* bare amorphous Al₂O₃ substrate, surface Al atom (bonded to H and 3 O; level with the adsorbate-free surface's top heavy atom) beside reacted SiH4 (split into SiH3 (on O) and H (on Al)), at a coverage of 0.90/nm²: HSE06 ΔSCF on r²SCAN+rVV10 geometries (remark: its lab check passed, but had no case like this; one small patch, and a learned potential made the glass; other products may be lower) Al 2p3/2 binding energy shift relative to the substrate peak -0.73 eV
* adsorbate-free Rh(111), Al atom (in AlCl2; bonded to 2 Cl, and to 3 Rh of the surface) of the adsorbed product of the step AlCl3 → AlCl2* + Cl*, at a coverage of 1.01/nm²: PBEsol ΔSCF on r²SCAN+rVV10 geometries (remark: not checked against measurements; the product may have lower forms) Al 2p3/2 binding energy shift relative to Al bonded to 3 Cl in gas-phase AlCl₃, with the work function of the adsorbate-free surface added -4.14 eV
* clean NiAl(110) surface, surface Al atom (bonded to 6 Ni and 2 Al, and to O of the adsorbate; 0.2 Å above the adsorbate-free surface's top heavy atom) beside intact adsorbed Si(OEt)4, at a coverage of 1.08/nm²: PBEsol ΔSCF on r²SCAN+rVV10 geometries (remark: its lab check passed, but had no case like this; partly dissociated, with a bond stretched by over 18%) Al 2p3/2 binding energy shift relative to the substrate peak 0.44 eV
* Si(100)-(2×1), with one Cl on each dimer atom, Al atom (in C2H6Al; bonded to 2 C, and to Cl of the surface) of reacted AlMe3 (split into C2H6AlCl (with Cl from the slab, with no bond to the surface) and CH3 (on Si)), coverage 0.85 per nm²: PBEsol ΔSCF on r²SCAN+rVV10 geometries (remark: not checked against measurements; other products may be lower) Al 2p3/2 binding energy shift relative to Al bonded to 3 C in gas-phase trimethylaluminum -0.14 eV
* clean AlN(101̄0) surface, surface Al atom (bonded to 3 N, and to O of the adsorbate; 0.1 Å above the adsorbate-free surface's top heavy atom) beside intact adsorbed acetylacetone (enol), at a coverage of 1.08/nm²: r²SCAN ΔSCF on r²SCAN+rVV10 geometries (remark: its lab check passed, but had no case like this; at best metastable, as a reacted form is lower) Al 2p3/2 binding energy shift relative to the substrate peak 0.91 eV, initial-state part of BE(Al 2p3/2) − BE(substrate Al 2p3/2) 0.65 eV, relaxation contribution to the Al 2p3/2 chemical shift with respect to the substrate peak 0.26 eV
* clean RuAl(110) surface, Al atom (bonded to H and N, and to 2 Ru of the surface) of intact adsorbed AlH3(NMe3), at a coverage of 1.00/nm²: RPBE ΔSCF on r²SCAN+rVV10 geometries (remark: not checked against measurements; partly dissociated, with a bond stretched by over 18%) core-level Al 2p3/2 binding-energy shift (relative to Al bonded to 3 H and N in gaseous AlH3(NMe3), after adding the adsorbate-free surface's work function) -1.06 eV
* amorphous Ta₂O₅ with 4.7 OH groups/nm², Al atom (in C2H6Al; bonded to 2 C, and to 2 O of the surface) of the adsorbed product of the step O-H* + AlMe3 → O-AlMe2* + CH4, at a coverage of 0.79/nm²: PBEsol ΔSCF on r²SCAN+rVV10 geometries (remark: not checked against measurements; one small patch, and a learned potential made the glass; the surface is metastable, as it has a lower form; the product may have lower forms) Al 2p3/2 binding energy shift relative to Al bonded to 3 C in gas-phase trimethylaluminum -2.24 eV
* α-cristobalite SiO₂ (101) with silanol number αOH = 4.9 nm⁻² (single silanols), Al atom (in C6H19AlHfN3O2; bonded to 2 O, and to 2 O of the surface) of the adsorbed product of the step Al-O-H* + Hf(NMe2)4 → Al-O-Hf(NMe2)3* + HNMe2 (earlier: AlMe3 monomer binds at O-H and loses Me as CH4, then H2O replaces the grafted group's Me with OH, releasing CH4 (twice)), at a coverage of 0.61/nm²: r²SCAN ΔSCF on r²SCAN+rVV10 geometries (remark: not checked against measurements; the product may have lower forms) Al 2p3/2 binding energy shift relative to Al bonded to 3 C in gas-phase trimethylaluminum 0.67 eV, initial-state part of the Al 2p3/2 shift (relative to Al bonded to 3 C in gaseous AlMe3) 1.24 eV, final-state (screening) part of the Al 2p3/2 shift (relative to Al bonded to 3 C in gaseous AlMe3) -0.57 eV
* adsorbate-free Mo(110), Al atom (in CH3Al; bonded to C, and to 4 Mo of the surface) of the adsorbed product of the step AlMe2* → AlMe* + Me* (earlier: AlMe3 monomer dissociates at its bond to Me), at a coverage of 0.89/nm²: r²SCAN ΔSCF on r²SCAN+rVV10 geometries (remark: not checked against measurements; the product may have lower forms) core-level Al 2p3/2 binding-energy shift (relative to Al bonded to 3 C in gaseous AlMe3, after adding the adsorbate-free surface's work function) -2.79 eV, initial-state part of the Al 2p3/2 shift (relative to Al bonded to 3 C in gaseous AlMe3, after adding the adsorbate-free surface's work function) 0.88 eV, final-state (screening) part of the Al 2p3/2 shift (relative to Al bonded to 3 C in gaseous AlMe3, after adding the adsorbate-free surface's work function) -3.67 eV
* bare amorphous InGaZnO₄ substrate, Al atom (in CH3Al; bonded to C, and to 2 O of the surface) of the adsorbed product of the step AlMe2* → AlMe* + Me* (earlier: AlMe3 monomer dissociates at its bond to Me), at a coverage of 0.86/nm²: HSE06 ΔSCF on r²SCAN+rVV10 geometries (remark: not checked against measurements; one small patch, and a learned potential made the glass; the product may have lower forms) Al 2p3/2 binding energy shift relative to Al bonded to 3 C in gas-phase trimethylaluminum 0.24 eV
* (2×2)-O/Ru(0001) (0.25 ML, hcp hollow), Al atom (bonded to 3 C, and to O of the surface) of intact adsorbed AlEt3, at a coverage of 0.99/nm²: PBEsol ΔSCF on r²SCAN+rVV10 geometries (remark: not checked against measurements) core-level Al 2p3/2 binding-energy shift (relative to Al bonded to 3 C in gaseous AlEt3, after adding the adsorbate-free surface's work function) -1.81 eV